Q: What does PBEsol give for Li5RbO6 (#44) (remark: doubtful: the cell and its end members may not have kept one structure)?
A: The formation energy referenced to the Immm phases of RbO and LiO is 97.52 meV per atom.